compound	functional	remark	theoretical lower sheet's gap [eV]	theoretical upper sheet's gap [eV]
bilayer with antimonene on top of TeO2	HSE06 with r²SCAN's spin-orbit shift	-	3.665	1.466
bilayer with CdPSe3 on top of arsenene	HSE06 with r²SCAN's spin-orbit shift	-	2.117	2.368
bilayer with MgAl2S4 on top of W0.5Mo0.5S2	HSE06 with r²SCAN's spin-orbit shift	-	2.051	3.018
bilayer with ZnPS3 on top of InSe	HSE06 with r²SCAN's spin-orbit shift	-	2.388	3.430
bilayer with CdPSe3 on top of MoSe2	HSE06 with r²SCAN's spin-orbit shift	-	1.795	2.368
bilayer with MoTeSe on top of ZrS2	HSE06 with r²SCAN's spin-orbit shift	-	1.981	1.592
bilayer with GaTe on top of BiI3	HSE06 with r²SCAN's spin-orbit shift	-	2.164	2.105
bilayer with ZrSeS on top of HfSSe	HSE06 with r²SCAN's spin-orbit shift	-	1.411	1.376
In2Se3-tet on MgPSe3	HSE06 with r²SCAN's spin-orbit shift	-	3.039	1.504
bilayer with MoSSe on top of W0.25Mo0.75Te2	HSE06 with r²SCAN's spin-orbit shift	-	1.328	1.938
bilayer with HfSeS on top of MoSi2N4	HSE06 with r²SCAN's spin-orbit shift	-	2.396	1.411
bilayer with ZrSeS on top of W0.75Mo0.25Te2	HSE06 with r²SCAN's spin-orbit shift	unreliable, as it has next to no gap	1.223	1.376
bilayer with WTeS on top of MoTeSe	HSE06 with r²SCAN's spin-orbit shift	-	1.592	1.649
bilayer with WS2 on top of WSe2	HSE06 with r²SCAN's spin-orbit shift	-	1.720	2.044
bilayer with MoSSe on top of PdSe2	HSE06 with r²SCAN's spin-orbit shift	-	2.252	1.938
bilayer with HfS2 on top of HfSe2	HSE06 with r²SCAN's spin-orbit shift	-	1.132	2.007
bilayer with MoSTe on top of W0.75Mo0.25Se2	HSE06 with r²SCAN's spin-orbit shift	-	1.741	1.490
bilayer with HfS2 on top of SiH	HSE06 with r²SCAN's spin-orbit shift	-	2.907	2.007
bilayer with PdSe2 on top of WSe2	HSE06 with r²SCAN's spin-orbit shift	-	1.720	2.252
bilayer with antimonene on top of HgI2	HSE06 with r²SCAN's spin-orbit shift	-	2.560	1.466
bilayer with W0.5Mo0.5S2 on top of WTe2	HSE06 with r²SCAN's spin-orbit shift	-	1.139	2.051
bilayer with SbI3 on top of In2Se3-tet	HSE06 with r²SCAN's spin-orbit shift	-	1.504	2.416
bilayer with SiH on top of WSe2	HSE06 with r²SCAN's spin-orbit shift	-	1.720	2.907
bilayer with CdI2 on top of GaS	HSE06 with r²SCAN's spin-orbit shift	-	3.297	3.116